Computed values

| formula | symmetry | method | mean distance from Sr to its 12 nearest neighbours [Å] |
|---|---|---|---|
| BaSrZrTiO6 | Pmm2 | DFT (PBEsol) | 2.872 |